DFT (r2SCAN) gives B2 IrGa a net spin moment of 0.00 μB per atom. Our DFT code (r2SCAN) predicts that GaSb:Zn ([Zn] = 10^19 cm⁻³, growth temperature 700 °C, anion share 1) has a log10 of the hole concentration in cm⁻³ of 19.00, an acceptor ionization energy of 0.0106 eV and a thermodynamic supersaturation of -0.947 eV. DFT (r2SCAN) gives CeFe₂Si₂ [I4/mmm] a V/N of 16.4 Å³/atom. DFT (r2SCAN) predicts that praseodymium orthogallate [R3̄c] (remark: 4f levels left out) has a theoretical E_g (direct) of 4.60 eV. DFT (r2SCAN) gives NaSrAlTeO₆ [I4̄] a crystal density of 5.42 g/cm3 and an E_coh of 4.87 eV/atom. VASP (PBEsol, Makov-Payne) predicts that threefold-coordinated H adjacent to Sn in polar HfO₂ at Δμ(O) = −2 eV has an adiabatic detrapping energy of the first captured electron of 1.41 eV, a lattice relaxation energy for the first electron of 1.04 eV, an optical trap energy of the first electron of 2.45 eV and an E_bind of 0.325 eV. Our DFT code (r2SCAN) gives CuAlO₂ doped to 10^20.6 cm⁻³ with magnesium, grown at 1070 °C in 10^0 bar of hydrogen with anion and copper shares of 0.7 and 1 respectively, and subsequently annealed at 600 °C (remark: hydrogen from H2 or its compound with the anion, whichever gives it the lower chemical potential) a log10 of the hole concentration in cm⁻³ of 19.36, a log10 of the compensating charge density in cm⁻³ of 13.78 and a thermodynamic supersaturation of -0.645 eV. Quantum ESPRESSO (PBE, equivalent core) gives the oxygen-bridged dimer HO–Si(O)(O)–O–Si–Br on a surface strained by +1% a Si 2p chemical shift for the right-hand atom of 1.57 eV.